First-principles data

With GW (G0W0@r2SCAN), we obtain for CsBaSi₂NH₆F₂₂ [P1] a calculated band gap of 10.61 eV.
Calculations on MgMn₃GeSe₂ [P4/nmm] with HSE06 yield a calculated band gap of 1.08 eV.
With HSE06, we obtain for GeReO₄ [C2/m] a calculated band gap of 2.49 eV.
With HSE06, we obtain for cobalt(III) oxyhydroxide [Pbcn] a calculated band gap of 3.72 eV.
With r2SCAN, we obtain for Mn₂FeAl intermetallic [Imm2] a calculated band gap of 0.00 eV.
With HSE06, we obtain for BaCa₂MnPHF₄ [R3̄m] a calculated band gap of 1.55 eV.
Calculations on DyAl2PBr6 [Cmcm] with r2SCAN+rVV10 (remark: 4f levels left out) yield a calculated band gap of 2.46 eV.
Calculations on CuTi2SbO6 [P1] with r2SCAN+rVV10 yield a calculated band gap of 0.00 eV.
Calculations on Sr3VO5 [P4/nbm] with r2SCAN+U yield a calculated band gap of 0.08 eV.
With r2SCAN+rVV10, we obtain for Bi₂CrSbS₆ [R3̄m] a calculated band gap of 0.00 eV.
Calculations on the zirconium vanadium oxide Zr₉VO₂₀ [P1] with HSE06 yield a calculated band gap of 3.19 eV.
Calculations on LiBe₄H₅(BH₄)₄ [P4/nmm] with r2SCAN yield a calculated band gap of 5.67 eV.
Calculations on Li3Be2(PO4)F4 [I-4] with an optimally tuned hybrid yield a calculated band gap of 11.46 eV.
With r2SCAN, we obtain for Sr2ScRuO6 [P21/c] a calculated band gap of 0.78 eV.
Calculations on Li₂Zn₂GeO₅ [Pnma] (no spin) with r2SCAN yield a calculated band gap of 2.10 eV.
With r2SCAN, we obtain for BaGa2TiO6 [R3m] (no spin) a calculated band gap of 2.82 eV.
Calculations on ThMnAlGe [Cmcm] with r2SCAN yield a calculated band gap of 0.00 eV.
With r2SCAN, we obtain for tantalum(V) fluoride [I4/m] (no spin) a calculated band gap of 5.72 eV.
Calculations on Mn2IrAl [Pmn21] with r2SCAN yield a calculated band gap of 0.00 eV.
With HSE06, we obtain for the magnesium molybdenum nitride Mg₃MoN₄ [P6₃mc] a calculated band gap of 4.32 eV.
With r2SCAN, we obtain for the osmium platinum boride Os₆PtB₇ [P6̄m2] a calculated band gap of 0.00 eV.
Calculations on Cu(OH)Br [Pbca] with r2SCAN+rVV10 yield a calculated band gap of 0.63 eV.
With HSE06, we obtain for SiBAsO₆ [P1] a calculated band gap of 6.24 eV.
With r2SCAN+rVV10, we obtain for Cu2CdGeTe4 [I-42m] a calculated band gap of 0.16 eV.